First-principles data

At the GGA-PBEsol level, a sheet of TiSn2S3Se3 (remark: doubtful: the cell and its end members may not have kept one structure) shows a mixing enthalpy ΔH_mix with respect to TiSSe and SnSSe in the same 2D structure of 62.78 meV atom⁻¹.